Within DFT (PBEsol), C solute at the Σ17 (530)[001] symmetrical tilt GB in bcc Mo (one solute atom per 0.87 nm²) (remark: the same calculation in r2SCAN missed its lab check) is found to have a solute binding energy at the most stable site relative to an interstitial site in bulk Mo, negative if bound of -2.22 eV.